Calculated properties

Crystal  Symmetry  System  Theory  Workfunction [eV]
FeB-type TiSi  Pnma  (001) surface, 7.4 Å film  rev-vdW-DF2  4.30